Computed values

DFT-PBE gives Hf3Ti4N7 (#166) ((0001) in-plane biaxial strain of +0.8%) a mean atomic volume of 10.6 Å3/atom. PET-OMat-S (machine-learned potential) gives ordered Ta0.5Nb0.5C (#166) (uniaxial [11-20] strain of +1%) a mean atomic volume of 11.4 Å3/atom. MACE-MPA-0 (machine-learned potential) predicts that Eu2OTe (#166) has a mean atomic volume of 24.0 Å3/atom. B3LYP gives CsBa2PI2 (P-6m2) (+3.38% shear strain between [0001] and [11-20]) a computed Eg (direct) of 2.394 eV.